Computed values

## K2Li4BiAs [Pmm2, #25]
hybrid DFT (HSE06) results
frequency of the lowest Γ-point optical mode (negative values denote imaginary frequencies): 59.61 cm⁻¹